First-principles data

- Co at the (11$\bar{2}$2)[1$\bar{1}$00] symmetric tilt grain boundary of hcp Ru, substituting for Ru 2.3 Å from the boundary plane, one solute atom per 0.95 nm²: DFT-r2SCAN (remark: this method missed its lab check) energy of the segregated solute minus that of the solute on a substitutional site in bulk Ru -0.04 eV